DFT results

| Crystal | Case | Theory | Remark | ⟨d⟩ of the stretching bonds [Å] |
|---|---|---|---|---|
| (101) surface of α-cristobalite SiO$_2$ with 4.9 Q³ silanols/nm² | band of the Si-O stretch of OH bonded to Si (mixed with the bend of OH bonded to Si; motion of the slab's own bonds; the lower in wavenumber of 2 such; one mode per cell) at the reacting site after the step Hf-O-H* + SiMe3(NMe2) → Hf-O-SiMe3* + HNMe2 (earlier: HfCl4 binds at O-H and loses Cl as HCl, then H2O replaces the grafted group's Cl with OH, releasing HCl (three times)), 1.6 nm² per periodic cell | rev-vdW-DF2 | another conformer than in r2SCAN+rVV10; the product may have lower forms | 1.644 |